Simulation summary

1. SrCaTi2O6 (Pmn21): r2SCAN meta-GGA formation energy -3.5 eV/atom
2. BSc3Al3Sb7 (R3m, #160): DFT (PBEsol) formation energy 0.0 eV/atom
3. HfPd2NiGe2 (P-4m2, #115): r2SCAN meta-GGA formation energy -0.3 eV/atom
4. ScNaSnS4 (Imma): DFT (PBEsol) formation energy -1.1 eV/atom
5. Fe2MnPd (Fm-3m, #225): RPA@PBEsol (remark: doubtful: it includes the strain energy of another functional's geometry) formation energy 0.0 eV/atom
6. YNiPb2 (Cmcm): DFT (PBEsol) formation energy -0.2 eV/atom
7. Cs2NiF5 (P4/mmm, #123): DFT-LDA (remark: doubtful: it includes the strain energy of another functional's geometry) formation energy -2.6 eV/atom
8. NiAg3 (P4/nmm, #129): WC (remark: doubtful: it includes the strain energy of another functional's geometry) formation energy 0.1 eV/atom
9. TiHf2S3Se3 (R3): rev-vdW-DF2 formation energy -1.5 eV/atom
10. TaMn2Ga (P4/mmm, #123): WC formation energy -0.2 eV/atom
11. W3Se2Te4 (P-6m2, #187): vdW-DF3-opt2 formation energy -0.2 eV/atom
12. Ga5P4Sb (R3m, #160): r2SCAN meta-GGA formation energy -0.4 eV/atom
13. zinc hexafluorostannate (R-3, #148): BLYP formation energy -2.4 eV/atom
14. Ti3Ni2Cu2Al (Pmm2, #25): PET-OMat-S (machine-learned potential) formation energy -0.3 eV/atom
15. Ti4FeNi3 (P4/mmm, #123): r2SCAN meta-GGA formation energy -0.3 eV/atom
16. Ta2Nb2Ru5 (Immm): PET-OMat-S (machine-learned potential) formation energy -0.2 eV/atom
17. magnesium orthotitanate (I-42d, #122): SevenNet-l3i5 (machine-learned potential) formation energy -2.8 eV/atom; vs measured: Mg2TiO4 (Fd-3m): formation enthalpy = -2164 kJ/mol, or -3.2041 eV/atom (298 K)
18. CsB3S5 (P1, #1): PET-OMat-S (machine-learned potential) formation energy -0.7 eV/atom
19. Mn2Ir2Co2GaSi (P-4m2, #115): MS-B86bl (remark: doubtful: it includes the strain energy of another functional's geometry) formation energy -0.5 eV/atom
20. Pd3Ni3Ag2AuSn6 (R3, #146): HSE06 hybrid DFT formation energy -0.3 eV/atom
21. MnFePt4Ga2 (P4/mmm, #123): r2SCAN meta-GGA formation energy -0.6 eV/atom
22. SrPd5 (F-43m, #216): r2SCAN meta-GGA formation energy -0.3 eV/atom
23. Ba3S (Cmme): MACE-MPA-0 (machine-learned potential) formation energy -0.8 eV/atom
24. Ge2S3Te (P3m1, #156): r2SCAN+rVV10 formation energy -0.2 eV/atom
25. ZrSc2Pt3Hg3 (Amm2, #38): rev-vdW-DF2 (remark: doubtful: it includes the strain energy of another functional's geometry) formation energy -0.7 eV/atom
26. Hf3S3Se2Te (P3m1): optB88-vdW (remark: doubtful: it includes the strain energy of another functional's geometry) formation energy -1.6 eV/atom
27. MgTaRuCu (F-43m, #216): vdW-DF3-opt2 formation energy -0.1 eV/atom
28. tetradymite-type Bi2SeTe2 (R-3m): rVV10 formation energy -0.3 eV/atom; vs measured: formation enthalpy = -0.232 eV/atom
29. Pt5AlGe (P4/mmm, #123): DFT (PBEsol) formation energy -0.6 eV/atom
30. lanthanum dicarbide (C2/m, #12): PET-OMat-S (machine-learned potential) formation energy -0.3 eV/atom; vs measured: LaC2 (I4/mmm): formation enthalpy = -17 kcal/mol (298 K)
31. lithium hexafluoroplatinate(IV) (Fm-3m, #225): DFT (PBEsol) formation energy -1.9 eV/atom
32. zinc metastannate (I4/mcm, #140): revTPSS (remark: doubtful: it includes the strain energy of another functional's geometry) formation energy -1.3 eV/atom